tetragonal Ni₂AuIn (No. 119) / r2SCAN / Ni 3d projected DOS at the Fermi level (states/eV per Ni atom) 0.69 / Au 5d projected DOS at the Fermi level (states/eV per Au atom) 0.080 / In 5s projected DOS at the Fermi level (states/eV per In atom) 0.065 / In 5p projected DOS at the Fermi level (states/eV per In atom) 0.26
orthorhombic Pb₂GeSbS₅ (No. 36) / r²SCAN+rVV10 / Pb 6s projected DOS at the Fermi level (states/eV per Pb atom) 0.004 / Pb 6p projected DOS at the Fermi level (states/eV per Pb atom) 0.072 / Ge 4s projected DOS at the Fermi level (states/eV per Ge atom) 0.093 / Ge 4p projected DOS at the Fermi level (states/eV per Ge atom) 0.074 / Sb 5s projected DOS at the Fermi level (states/eV per Sb atom) 0.006 / Sb 5p projected DOS at the Fermi level (states/eV per Sb atom) 0.29
orthorhombic Pd₃Sn₂Sb (No. 63) / r2SCAN / Pd 4d projected DOS at the Fermi level (states/eV per Pd atom) 0.33 / Sn 5s projected DOS at the Fermi level (states/eV per Sn atom) 0.090 / Sn 5p projected DOS at the Fermi level (states/eV per Sn atom) 0.47 / Sb 5s projected DOS at the Fermi level (states/eV per Sb atom) 0.059 / Sb 5p projected DOS at the Fermi level (states/eV per Sb atom) 0.47
monoclinic Hf₂ZrNiPd₃As₄ (No. 6) / r2SCAN / Hf 5d projected DOS at the Fermi level (states/eV per Hf atom) 0.15 / Zr 4d projected DOS at the Fermi level (states/eV per Zr atom) 0.21 / Ni 3d projected DOS at the Fermi level (states/eV per Ni atom) 0.12 / Pd 4d projected DOS at the Fermi level (states/eV per Pd atom) 0.057 / As 4s projected DOS at the Fermi level (states/eV per As atom) 0.004 / As 4p projected DOS at the Fermi level (states/eV per As atom) 0.054